Simulation summary

Q: What does r²SCAN+rVV10 give for H2 adsorbed on a full inhibitor layer of HCOOH (bound by HCOOH → CHO2* + ½ H2; 7.4 per nm²) on bare W(110) (1.48 nm² cell)?
A: The adsorption-induced dipole moment per cell, positive if its positive end points away from the surface is -0.02 e Å, the ΔΦ_ads is 0.02 eV, the zero-point energy correction to the adsorption energy is 0.07 eV and the harmonic ΔS of adsorption at 250 °C and 1 bar is -81 J/(mol K).

Q: What does r²SCAN+rVV10 give for MoO2Cl2 adsorbed on a full inhibitor layer of (dimethylamino)trimethylsilane (bound by SiMe3(NMe2) → SiC4H12N* + CH3*; 1.1 per nm²) on bare WC(0001), ending in W (0.88 nm² cell) (remark: not checked against measurements)?
A: The energy of molecular adsorption, with negative values meaning bound is -3.73 eV.

Q: What does r²SCAN+rVV10 give for Mo(CO)6 adsorbed on Si₀.₅Ge₀.₅(100) with OH on the Si end and H on the Ge end of each dimer, placed on alternate sides of the row (1.22 nm² periodic slab model) (remark: not checked against measurements; one random arrangement of the alloy)?
A: The energy of molecular adsorption, with negative values meaning bound is -0.62 eV.

Task: estimate the transition-state theory on optB88-vdW//r²SCAN+rVV10 result for the reaction Si-H* + Si3H8 → Si-SiH2(SiH3)* + SiH4 on hydrogen-terminated silicon (110) surface with one H atom on each topmost Si (1.25 nm² slab cell, gas phase at 10 Pa) (remark: r2SCAN+rVV10 missed its lab check on sticking probabilities; with estimated vibrations).
Answer: log10 of the net turnover frequency in s⁻¹ at 150 °C, neglecting competing reactions -24.9, log10 of the net turnover frequency in s⁻¹ at 250 °C, neglecting competing reactions -20.2, log10 of the net turnover frequency in s⁻¹ at 350 °C, neglecting competing reactions -17.0 and log10 of the net turnover frequency in s⁻¹ at 450 °C, neglecting competing reactions -14.7

Q: What does transition-state theory on rev-vdW-DF2//r²SCAN+rVV10 (no better than guessing on published processes) give for the initial uptake of bis(tert-butylimido)bis(dimethylamido)molybdenum with no inhibitor on Si(100)-(2×1):H with one H per dimer atom versus amorphous SiO₂ with 4.1 OH nm⁻² (P_prec = 10 Pa) (remark: this method missed its lab check on sticking probabilities; first steps on ideal surfaces, not a film's selectivity; one patch of a glass that a learned potential made; the limits are for a further step that takes 1 s or no time; the slab has a lower form; this approach missed its lab check on selectivity; uptake on H-terminated Si may be too high; uptake on SiO2 may be too high)?
A: The lower bound on log10 of the ratio of the uptake rate on H-terminated Si to that on SiO₂ at 150 °C is -5.8 and the upper limit of the log10 uptake rate ratio, H-terminated Si vs. SiO₂, at 150 °C is -4.7.

Task: estimate the transition-state theory on optB88-vdW//r²SCAN+rVV10 result for MoO2Cl2 adsorbed on a full inhibitor layer of pyridine (bound by pyridine → C5H4N* + ½ H2; 4.6 per nm²) on pristine Mo(110) (1.54 nm² slab cell, gas phase at 10 Pa) (remark: not checked against measurements; it binds more strongly between the inhibitors; the adsorbed precursor is ionized, so this holds only at about one per cell; with estimated vibrations).
Answer: log10 of the equilibrium site occupancy (fraction of sites) by the intact molecule at 400 °C, neglecting reactions -3.9

Task: estimate the transition-state theory on rev-vdW-DF2//r²SCAN+rVV10 result for the reaction Hf(NMe2)4 → HfC8H24N4(H)* (in which the surface's O-H bond parts, with what it took from the surface in brackets; Hf(NMe2)4 = tetrakis(dimethylamido)hafnium) at a full inhibitor layer of benzoic acid (bound by PhCOOH + OH* → C7H5O2* + H2O; 5.0 per nm²) on a-HfO₂ slab with 6.7 surface OH per nm² (1.19 nm² slab cell, gas phase at 10 Pa) (remark: not checked against measurements; a surface atom is drawn up, over an unknown barrier; from a constrained structure, not a true saddle; one patch of a glass that a learned potential made; with estimated vibrations).
Answer: Arrhenius activation energy for reaction from the adsorbed state (250 °C) 3.87 eV, base-10 logarithm of the unimolecular rate constant from the adsorbed state in s⁻¹ at 250 °C -27.4 and log10 of the reaction probability at 250 °C -41.2

Q: What does transition-state theory on HSE06-D3(BJ)//r²SCAN+rVV10 give for H2 adsorbed on amorphous Ta2O5 with 4.7 OH per nm², carrying the product of O-H* + Ru(acac)3 → O-Ru(acac)2* + Hacac (1.27 nm² periodic slab model) (remark: not checked against measurements; a structure isn't fully relaxed; one patch of a glass that a learned potential made; the slab has a lower form)?
A: The molecular desorption activation energy from the local Arrhenius slope at 250 °C is 0.62 eV, the 150 °C rate constant for desorption as the intact molecule, as log10(k/s⁻¹) is 7.8, the 250 °C rate constant for desorption as the intact molecule, as log10(k/s⁻¹) is 9.2, the 350 °C rate constant for desorption as the intact molecule, as log10(k/s⁻¹) is 10.2 and the 450 °C rate constant for desorption as the intact molecule, as log10(k/s⁻¹) is 10.9.